Crystal & Case & Method & Remark & Result \\
\hline
InGaZnO4 with an amorphous structure & hydroxyl's H at interstitial H (charge +1) & HSE06 on r²SCAN geometries & such values missed their lab check, which had only other elements; a learned potential made the glass; some sites aren't minima in HSE06; some sites include a lasting rearrangement of the glass & size of the quadrupole coupling C_Q of ²H (mean over 66 sites) 0.241 MHz; size of the quadrupole coupling C_Q of ²H (lowest of 66 sites) 0.116 MHz; size of the quadrupole coupling C_Q of ²H (highest of 66 sites) 0.313 MHz; scatter (1σ) of the size of the quadrupole coupling C_Q of ²H (over 66 sites) 0.041 MHz \\
amorphous In-Ga oxide (In:Ga = 1:1) & hydroxyl's H at interstitial H (charge -1; with two electrons trapped on metals) & r2SCAN meta-GGA & such values missed their lab check, which had only other elements; a learned potential made the glass; some sites may ionize in a larger cell; some sites aren't minima in HSE06; most sites include a lasting rearrangement of the glass; most sites are probably less stable than at charge +1 & size of the quadrupole coupling C_Q of ²H (mean over 32 sites) 0.228 MHz; size of the quadrupole coupling C_Q of ²H (lowest of 32 sites) 0.146 MHz; size of the quadrupole coupling C_Q of ²H (highest of 32 sites) 0.290 MHz; scatter (1σ) of the size of the quadrupole coupling C_Q of ²H (over 32 sites) 0.044 MHz; size of the quadrupole coupling C_Q of ²H (mean over the 3 sites where its O is bonded to 2 Ga) 0.190 MHz; size of the quadrupole coupling C_Q of ²H (mean over the 9 sites where its O is bonded to 2 In and 1 Ga) 0.240 MHz \\
amorphous Ga-Zn-O with Ga:Zn = 5:1 & hydroxyl's H at interstitial H (charge -1; with two electrons trapped on metals) & HSE06 on r²SCAN geometries & such values missed their lab check, which had only other elements; a learned potential made the glass; some sites may ionize in a larger cell; some sites aren't minima in HSE06; most sites include a lasting rearrangement of the glass & size of the quadrupole coupling C_Q of ²H (mean over the 7 sites where its O is bonded to 1 Ga and 1 Zn) 0.277 MHz \\
amorphous multicomponent oxide with In, Ga and Zn cations in a mole ratio of 3:1:1 & H on metal at an O vacancy holding one H (charge +1) & LAK on r²SCAN geometries & such values missed their lab check, which had only other elements; a learned potential made the glass; some sites include a lasting rearrangement of the glass & size of the quadrupole coupling C_Q of ²H (mean over the 4 sites where it's bonded to 1 In and 1 Zn) 0.048 MHz \\
amorphous In-Ga-O with In:Ga = 1:5 & hydroxyl's H at interstitial H (charge +1) & r2SCAN meta-GGA & such values missed their lab check, which had only other elements; a learned potential made the glass; some sites include a lasting rearrangement of the glass & size of the quadrupole coupling C_Q of ²H (mean over the 9 sites where its O is bonded to 1 In and 1 Ga) 0.207 MHz; size of the quadrupole coupling C_Q of ²H (mean over the 4 sites where its O is bonded to 1 In and 2 Ga) 0.213 MHz \\